Computed values

MgFe2Pd8 (C2/m) / DFT-r2SCAN / elastic constant (C44) 78.4 GPa / elastic constant (C55) 37.6 GPa / elastic constant (C66) 78.7 GPa / elastic constant (C15) -18.3 GPa / elastic constant (C25) 8.4 GPa / elastic constant (C35) 17.6 GPa
PtRhRu2 (P4mm) / DFT-r2SCAN / elastic constant (C11) 596 GPa / elastic constant (C12) 113 GPa / elastic constant (C13) 210 GPa / elastic constant (C33) 478 GPa / elastic constant (C44) 184 GPa / elastic constant (C66) 130 GPa
RhNaRb2F6 (Fm-3m) / DFT-r2SCAN / elastic constant (C11) 97.0 GPa / elastic constant (C12) 25.2 GPa / elastic constant (C44) 23.4 GPa
La3C3Cl2 (P2_1/c) / DFT-r2SCAN / elastic constant (C44) 27.3 GPa / elastic constant (C55) 19.6 GPa / elastic constant (C66) 19.4 GPa / elastic constant (C15) -10.0 GPa / elastic constant (C25) -10.1 GPa / elastic constant (C35) -4.6 GPa
YMo16O44 (P1) / r2SCAN+U / elastic constant (C44) 20.3 GPa / elastic constant (C55) 19.2 GPa / elastic constant (C66) 35.5 GPa / elastic constant (C14) 3.2 GPa / elastic constant (C15) 1.7 GPa / elastic constant (C16) 0.8 GPa
AgMg4Sr5 (P4/mmm) / DFT-r2SCAN / elastic constant (C11) 32.6 GPa / elastic constant (C12) 16.3 GPa / elastic constant (C13) 17.8 GPa / elastic constant (C33) 28.7 GPa / elastic constant (C44) 16.1 GPa / elastic constant (C66) 18.0 GPa
Sr6Te5 (C2/m) / r2SCAN+rVV10 / elastic constant (C11) 56.5 GPa / elastic constant (C12) 15.8 GPa / elastic constant (C13) 21.1 GPa / elastic constant (C22) 55.7 GPa / elastic constant (C23) 20.8 GPa / elastic constant (C33) 50.7 GPa
WPd2Pt3 (Cmmm) / DFT-r2SCAN / elastic constant (C11) 345 GPa / elastic constant (C12) 210 GPa / elastic constant (C13) 203 GPa / elastic constant (C22) 357 GPa / elastic constant (C23) 205 GPa / elastic constant (C33) 362 GPa